Calculated properties

## F_i at the NiSi0.5Ge0.5(010)/Si0.5Ge0.5(001) interface, 1.62×10¹⁴ cm⁻²
hybrid DFT (HSE06) results
remark: another sort of site lies lower; a nearly equal site gives another shift; a lone dopant may differ; an idealized interface; the same calculation in r2SCAN failed its lab check
Schottky barrier height for electrons, φ_Bn: 0.78 eV
valence-band Schottky barrier: 0.14 eV

## C substituting for N at the Pt(311)/GaN(10-10) interface, 2.02×10¹⁴ cm⁻²
hybrid DFT (HSE06) results
remark: this method puts another site lower; an idealized interface; the same calculation in r2SCAN failed its lab check on Si and Ge
Schottky barrier height for electrons, φ_Bn: 2.14 eV
valence-band Schottky barrier: 1.05 eV

## CsCl-type TbZn (100) contact to anti-Ruddlesden-Popper Ca4P2O (001)
r2SCAN+rVV10 with HSE06 band edges results
remark: this method failed a lab check: a barrier's change between two metals on one substrate; 4f levels left out
Schottky barrier to the conduction band: 0.76 eV
Schottky barrier to the valence band: 1.28 eV

## HfZn2 on ZnO(0001)
r2SCAN with HSE06 band edges results
remark: this method failed its lab check
Schottky barrier to the conduction band: -0.89 eV
Schottky barrier to the valence band: 3.39 eV

## Co(0001) on HfGeO4(001) (scheelite structure)
r2SCAN+rVV10 with HSE06 band edges results
Schottky barrier to the conduction band: 2.33 eV

## P6/mmm TaB2(0001) on P21/m V2O5(001)
r2SCAN+rVV10 with HSE06 band edges results
remark: this method failed a lab check: a barrier's change between two metals on one substrate
Schottky barrier to the conduction band: 0.24 eV
Schottky barrier to the valence band: 2.60 eV

## β′-TaRu (101) contact to cubic ZrO2 (111)
r2SCAN+rVV10 with HSE06 band edges results
remark: this method failed a lab check: a barrier's change between two metals on one substrate
Schottky barrier to the conduction band: 1.27 eV
Schottky barrier to the valence band: 3.73 eV

## D022 NbGa3 (001) contact to cubic InP (100)
r2SCAN+rVV10 with HSE06 band edges results
remark: this method failed a lab check: a barrier's change between two metals on one substrate
Schottky barrier to the conduction band: 0.60 eV
Schottky barrier to the valence band: 0.78 eV

## β-WP2 (021) contact to trigonal Ge2As2Te5 (0001)
r2SCAN+rVV10 with HSE06 band edges results
remark: this method failed a lab check: a barrier's change between two metals on one substrate
Schottky barrier to the conduction band: 0.23 eV
Schottky barrier to the valence band: 0.22 eV

## tetragonal Mo2B (101) contact to trigonal MgI2 (0001)
r2SCAN+rVV10 with HSE06 band edges results
remark: this method failed a lab check: a barrier's change between two metals on one substrate
Schottky barrier to the conduction band: 0.46 eV
Schottky barrier to the valence band: 3.68 eV

## Si(001)/PtSi(001) heterointerface with Bi atoms occupying Si sites, 0.84×10¹⁴ cm⁻²
hybrid DFT (HSE06) results
remark: an idealized interface; the same calculation in r2SCAN failed its lab check
Schottky barrier height for electrons, φ_Bn: 0.76 eV
valence-band Schottky barrier: 0.39 eV

## S-for-As substitution at the Pd/GaAs interface, Pd(001) on GaAs(001), 1.56×10¹⁴ cm⁻²
DFT (r2SCAN) results
remark: an idealized interface; this method failed its lab check on Si and Ge
Schottky barrier height for electrons, φ_Bn: 0.37 eV
valence-band Schottky barrier: 0.59 eV

## Cr (110) on baddeleyite-type ZrO2 (111)
r2SCAN+rVV10 with HSE06 band edges results
Schottky barrier to the conduction band: 0.95 eV

## interface between ScCu and ZnTe (110)
r2SCAN with HSE06 band edges results
remark: this method failed its lab check
Schottky barrier to the conduction band: 0.72 eV
Schottky barrier to the valence band: 1.24 eV

## interface between Pt3Si and In2AsP (001)
r2SCAN with HSE06 band edges results
remark: this method failed its lab check
Schottky barrier to the conduction band: 0.13 eV
Schottky barrier to the valence band: 0.62 eV

## interface between MgCu2 and InAlP2 (001)
r2SCAN with HSE06 band edges results
remark: this method failed its lab check
Schottky barrier to the conduction band: 0.88 eV
Schottky barrier to the valence band: 1.35 eV